DFT results

- a free-standing (111) film of 5 cation layers cut from monoclinic (P21/c) Hf0.5Zr0.5O2, Hf and Zr in alternate planes, with 2 × (O replaced by NH) on each face per 49 Å² cell: LDA on r2SCAN+rVV10 geometries (remark: not checked against measurements) surface energy (mean of both faces, relative to the crystal and free NH3 and H2O at 0 K) 2.14 J/m2, energy relative to the bulk monoclinic (P21/c) phase and free NH3 and H2O at 0 K 655.6 meV per cation, energy change from the bare film (per O replaced by NH, taking up NH3 and giving off H2O, negative if favorable) 0.865 eV
- free-standing Al₂O₃(001) (θ parent phase, C2/m, thickness of 7 cation layers), orientation given in the axes of a 11.8 × 2.9 × 5.6 Å cell, both faces clean: LDA on r2SCAN+rVV10 geometries (remark: not checked against measurements) surface energy (mean of both faces) 2.04 J/m2, energy relative to the bulk α (corundum, R-3c) phase 439.4 meV per cation, energy of the crystal that it was cut from relative to the bulk α (corundum, R-3c) phase 127.8 meV per cation, magnitude of the difference between its faces' vacuum levels 1.67 eV
- substrate-free HfO₂ film 12 cation layers thick, cut parallel to the (100) plane of the monoclinic P21/c crystal, nothing adsorbed on either face: one-shot HSE06 on r2SCAN+rVV10 orbitals and geometries (remark: not checked against measurements) surface energy (mean of both faces) 1.82 J/m2, energy relative to the bulk monoclinic (P21/c) phase 258.2 meV per cation
- MoSi2 in I4/mmm, (110) surface, axes: 3.2 × 3.2 × 7.9 Å: optB88-vdW//rev-vdW-DF2 (remark: not checked against measurements) surface energy 2.25 J/m2
- a free-standing (110) film of 4 cation layers cut from anatase (I41/amd) TiO2, bare: r2SCAN+rVV10 (remark: not checked against measurements) surface energy (mean of both faces) 1.35 J/m2, magnitude of the difference between its faces' vacuum levels 0.00 eV
- freestanding (101)-oriented ZrO₂ thin film 6 cation layers thick, cut from the ferroelectric orthorhombic Pca2_1 phase, polarization along c, per 37 Å² cell: 3 H₂O on each side, 1 H⁺ removed from the positive side and added to the negative side: HSE06 on r2SCAN+rVV10 geometries (remark: not checked against measurements) surface energy (mean of both faces, relative to the crystal and free H2O at 0 K) -0.03 J/m2, energy relative to the bulk monoclinic (P21/c) phase and free H2O at 0 K 49.8 meV per cation, energy of the crystal that it was cut from relative to the bulk monoclinic (P21/c) phase 62.7 meV per cation, energy change from the bare film (per cell, taking up H2O, negative if favorable) -7.968 eV
- freestanding (0001)-oriented film of wurtzite AlN (P63mc, 4 cation layers thick), 2×2 in-plane supercell, A = 33 Å², 3 OH⁻ added to the positive termination and an equal number of H⁺ to the negative one: HSE06 on r2SCAN+rVV10 geometries (remark: not checked against measurements) surface energy (mean of both faces, relative to the crystal and free H2O at 0 K) -0.06 J/m2, energy relative to the bulk wurtzite (P63mc) phase and free H2O at 0 K -16.1 meV per cation
- Ni2Si in Pnma, (111) surface, outer planes as cut: Ni/Ni/Ni/Ni at depths of 0.0/0.1/0.3/0.4 Å, axes: 5.0 × 3.7 × 7.0 Å: RPBE//rev-vdW-DF2 (remark: not checked against measurements) surface energy (at mid-range chemical potentials) 1.91 J/m2
- free-standing (100)-cut membrane of rutile-structured SnO₂ (P42/mnm) comprising 3 cationic layers, nothing adsorbed on either face: LDA on r2SCAN+rVV10 geometries (remark: not checked against measurements) surface energy (mean of both faces) 1.53 J/m2, energy relative to the bulk rutile (P42/mnm) phase 969.9 meV per cation, magnitude of the difference between its faces' vacuum levels 0.00 eV
- Rh₂Si(001) surface in Pnma, No. 62, outer planes as cut: Rh/Rh/Si/Rh at depths of 0.0/1.0/1.3/2.0 Å, axes: 5.5 × 3.9 × 7.4 Å: r2SCAN+rVV10//rev-vdW-DF2 (remark: not checked against measurements) surface energy (at mid-range chemical potentials) 3.13 J/m2
- tungsten disilicide(211) surface in I4/mmm, No. 139, outer planes as cut: W/Si/Si/W at depths of 0.0/0.5/0.9/1.4 Å, axes: 3.2 × 3.2 × 7.9 Å: rev-vdW-DF2 (remark: not checked against measurements) surface energy (at mid-range chemical potentials) 3.33 J/m2, surface energy (Si-poor limit) 3.20 J/m2, surface energy (Si-rich limit) 3.45 J/m2
- a free-standing (100) film of 8 cation layers cut from rock salt (Fm-3m) MgO, 2×2 cell, with 4 H2O taken up on each face per 35 Å² cell: one-shot HSE06 on r2SCAN+rVV10 orbitals and geometries (remark: the same calculation in r2SCAN+rVV10 missed its lab check) surface energy (mean of both faces, relative to the crystal and free H2O at 0 K) -0.27 J/m2, energy change from the bare film (per H2O taken up, negative if favorable) -0.686 eV
- nickel disilicide(223) surface, fluorite structure, unreconstructed, terrace ending in a whole Si-Ni-Si layer, vicinal to (111), lowest-energy edge termination in PBEsol at midway chemical potentials, whose least coordinated atom is Si with 5 neighbours, stoichiometric: RPBE on rescaled PBEsol geometries (remark: not checked against measurements) surface energy 1.02 J/m2
- freestanding (111)-oriented cubic fluorite CeO₂ (Fm-3m) film 5 cation layers thick, 51 Å² surface cell, 5 H₂O added to each of the top and bottom faces: r2SCAN+rVV10 (remark: this method missed its lab check) surface energy (mean of both faces, relative to the crystal and free H2O at 0 K) -0.30 J/m2, energy change from the bare film (per H2O taken up, negative if favorable) -0.861 eV
- RuAl in Pm-3m, (201) surface, unreconstructed, vicinal to Al-ended (100), lowest-energy edge termination in PBEsol at midway chemical potentials, whose least coordinated atom is Al with 6 neighbours, with 0.5 more Al atoms per period than the crystal and its terraces would have: LDA on rescaled PBEsol geometries (remark: not checked against measurements) surface energy (chemical potentials midway between the pure elements' limits) 2.03 J/m2
- Ni₂Al₃(0001) surface in P3̄m1, No. 164, outer planes as cut: Ni/Al/Ni/Al at depths of 0.0/0.7/1.4/2.4 Å, axes: 4.0 × 4.0 × 4.9 Å: r2SCAN+rVV10//rev-vdW-DF2 (remark: not checked against measurements) surface energy (at mid-range chemical potentials) 3.35 J/m2
- freestanding Ga₂O₃ membrane with (010) faces and 10 cation layers, taken from the β polymorph (C2/m), top and bottom surfaces each with 3 HF added per 69 Å², Miller indices of the 12.2 × 3.0 × 5.8 Å cell: r2SCAN on r2SCAN+rVV10 geometries (remark: not checked against measurements) surface energy (mean of both faces, relative to the crystal and free HF at 0 K) 0.19 J/m2, energy relative to the bulk β (C2/m) phase and free HF at 0 K 40.5 meV per cation, energy change from the bare film (per HF taken up, negative if favorable) -1.928 eV